With r2SCAN ΔSCF on r2SCAN+rVV10 geometries, we obtain for a surface Al atom (bonded to 3 N, and to C of the adsorbate; level with the adsorbate-free surface's top heavy atom; one of 2 alike) beside adsorbed RuCp2 (with a ligand detached from its metal) on bare AlN(10-10) (coverage 1.08 per nm²) (remark: its lab check passed, but had no case like this; partly dissociated, with a bond stretched by over 18%) a core-level Al 2p3/2 binding-energy shift (relative to the substrate's own line) of 0.39 eV, an initial-state part of the Al 2p3/2 shift (relative to the substrate's own line) of 0.49 eV and a final-state (screening) part of the Al 2p3/2 shift (relative to the substrate's own line) of -0.10 eV.